PW91 predicts that tetragonal AuCu₂AsSe₄ (P4̄2m) has a formation energy from the elements of 0.04 eV atom⁻¹.